Calculated properties

formula, symmetry, case, functional, Cd–P distance to the 4 nearest P neighbors [angstrom], stretching force constant between cadmium and each of its 4 nearest phosphorus atoms [eV/Å²]
zinc-blende InP, F-43m, "Cd-on-In substitution (Cd(In)), in the q = -1 charge state", HSE, 2.56, 4.2